Simulation summary

Within r2SCAN+U+rVV10, MnWBr5 (space group C2/m) is found to have a heat of formation of -0.85 eV per atom.
K2Be(SO4)2 (space group C2) was studied in HSE06, where its heat of formation equals -1.93 eV per atom. In the lab, K2Be(SO4)2 (phase not stated) shows a formation enthalpy of -2672.3 kJ/mol (298 K).
Within r2SCAN+U, SrMn2O3 (space group Immm) is found to have a heat of formation of -2.33 eV per atom.
Hf2MnSi2 (space group P4/mbm) was studied in r2SCAN, where its heat of formation equals -0.72 eV per atom.
Sr4Fe2Ga2O11 (space group Cmmm) was studied in r2SCAN+U, where its heat of formation equals -2.42 eV per atom.
Within r2SCAN, Cs3Ti4F16 (space group C2/m) is found to have a heat of formation of -3.54 eV per atom.
Within r2SCAN+rVV10, RbNaCu2O4 (space group P21/m) is found to have a heat of formation of -1.12 eV per atom.
RbAu2Br6Cl (space group Cc) (no spin) was studied in r2SCAN+rVV10, where its heat of formation equals -0.60 eV per atom.
Within PBE, LaHfIr (space group P4/nmm) is found to have a heat of formation of -0.69 eV per atom.
Ni2Al (space group Cmmm) was studied in r2SCAN, where its heat of formation equals -0.49 eV per atom.
Within rev-vdW-DF2, arsenic selenide (As2Se3) (space group C2) is found to have a heat of formation of -0.09 eV per atom. Measurements on As2Se3 (phase not stated) find a formation enthalpy of -102.51 kJ/mol (single crystal, 298.15 K).
V5IrSi2 (space group Pm) was studied in r2SCAN, where its heat of formation equals -0.64 eV per atom.
Within r2SCAN, Ba3AgSi5 (space group P-62m) is found to have a heat of formation of -0.48 eV per atom.
K4PtO2 (space group R-3m) was studied in HSE06, where its heat of formation equals -0.82 eV per atom.
Within r2SCAN, Bi4FeSe4 (space group P-3m1) is found to have a heat of formation of -0.24 eV per atom.
Within r2SCAN, Sr2(CN2)Br2 (space group C2/m) is found to have a heat of formation of -1.63 eV per atom.
U2VO7(PO4) (space group I-4m2) was studied in r2SCAN, where its heat of formation equals -2.84 eV per atom.
Within PBE, BaMn2O3 (space group Immm) is found to have a heat of formation of -1.77 eV per atom.
NaCaAs (space group P-62m) was studied in r2SCAN+rVV10, where its heat of formation equals -1.03 eV per atom.
MoSeO5 (space group Cm) was studied in r2SCAN+U, where its heat of formation equals -1.38 eV per atom.
Within PBE, zinc aluminate spinel (space group Fd-3m) is found to have a heat of formation of -2.60 eV per atom. Experiment gives ZnAl2O4 (Fd-3m) a formation enthalpy of -2071 kJ/mol (298 K).
Within r2SCAN+rVV10, NbOF3 (space group I-4) is found to have a heat of formation of -3.25 eV per atom.
KNa2MnF6 (space group P-1) was studied in r2SCAN+U, where its heat of formation equals -2.97 eV per atom.
Within r2SCAN+rVV10, K3Sc3Ti2O10 (space group Cmcm) is found to have a heat of formation of -3.23 eV per atom.